DFT results

## gaseous CH3Br, 10 Pa in a N2 background of 100 Pa
unimolecular rate theory on ωB97M-V//PBE0-D3(BJ) results
remark: this method missed its lab check on main-group rates
log10 of an upper bound on the total one-step unimolecular decomposition rate in s⁻¹ (100 °C): -27.1
log10 of an upper bound on the total one-step unimolecular decomposition rate in s⁻¹ (200 °C): -18.9
log10 of an upper bound on the total one-step unimolecular decomposition rate in s⁻¹ (300 °C): -13.5
log10 of an upper bound on the total one-step unimolecular decomposition rate in s⁻¹ (400 °C): -9.8

## CH3CH(CH3)NC(CH3)(O)NCH(CH3)CH3* fragmentation step giving CH3CH(CH3)NC(CH3)O* + CH3CH(CH3)N* on an Cu(111) slab
harmonic transition-state theory on optB88-vdW//rev-vdW-DF2 results
remark: the same calculation in rev-vdW-DF2 missed its lab check on barriers
log10 of the forward rate constant in s⁻¹ (200 °C): 10.7
log10 of the forward rate constant in s⁻¹ (300 °C): 11.1
log10 of the forward rate constant in s⁻¹ (400 °C): 11.4
log10 of the backward rate constant in s⁻¹ (300 °C, per site at unit coverages): -7.3

## zinc-blende InP, P_{i}, defect charge +2, electron spin 1/2, point symmetry close to C_3v
DD-PBE0 on HSE06 geometries results
remark: this charge is never the stable one
net spin on all the In atoms: 0.15 electrons
net spin on all the P atoms: 0.85 electrons

## non-crystalline In-Zn oxide of metal composition In:Zn = 1:2, O atom (bonded to 1 In and 3 Zn; 2.33 Å from the defect) at an O vacancy (charge +2; the missing O was bonded to 1 In and 3 Zn; nearest metals Zn at 2.0 Å, Zn at 2.2 Å, In at 2.4 Å, Zn at 2.7 Å and Zn at 3.3 Å)
HSE06 on r2SCAN geometries results
remark: such values missed their lab check; a learned potential made the glass; includes a lasting rearrangement of the glass
quadrupole coupling C_Q of ¹⁷O: 1.90 MHz